[PBEsol] W₄Mo₃(110) surface (space group I4/mmm), film thickness 8.9 Å (remark: doubtful): density of states within about 0.2 eV of the Fermi level = 0.840 states/eV per atom
[PBEsol] LiInAsCl (space group R3m), (11-20) surface, 8.4 Å film: ionization potential = 5.2 eV
[PBEsol] RuPt (space group P-6m2), (11-20) surface, 9.6 Å film: work function = 5.0 eV
[HSE03] WZ aluminum arsenide(101̄0) surface, film thickness 17.4 Å: ionization potential = 5.7 eV [expt.: AlAs (F-43m): ionisation energy 6 eV]